First-principles data

formula & symmetry & case & theory & remark & result \\
\hline
isolated tantalum adatom on an unsupported 2H-MoS$_2$ monolayer & - & - & dielectric-dependent range-separated hybrid r²SCAN & - & most positive stable charge state 1 e; minimum stable defect charge q$_{min}$ -1 e \\
2H-molybdenum(IV) selenide & - & bismuth at the molybdenum position & DD-RSH-CAM & a charge may not be stable; this method missed its lab check & highest stable charge state 1 e; lowest stable charge state q -2 e \\
cubic BAs & F-43m & Pt on B's site & DD-RSH-CAM & - & highest stable charge state 1 e; lowest stable charge state q -1 e \\
inverse spinel dizinc stannate & P4$_1$22, No. 91 & scandium at the tin position & HSE & not checked against measurements & highest stable charge state 1 e; lowest stable charge state q -1 e \\